r2SCAN meta-GGA predicts that Ti4AgN2 (space group Cmcm) has a unscreened plasma energy of free electrons of 2.75 eV, a least unscreened plasma energy over polarisations of 2.29 eV, a lowest plasmon of 4.37 eV, a width of clear window above plasmon of 0.00 eV, a plasmonic quality −ε1/ε2 at 633 nm of 0.02 and a sunlight absorbed by an opaque piece of 44 %.
r2SCAN meta-GGA gives Hf1 Ir1 Pt2 (space group P4/mmm) a unscreened plasma energy of free electrons of 4.59 eV, a least unscreened plasma energy over polarisations of 4.33 eV, a lowest plasmon of 9.99 eV, a sunlight absorbed by an opaque piece of 46 %, a daylight through a 10 nm film of 21 % and a width of hyperbolic range of 0.00 eV.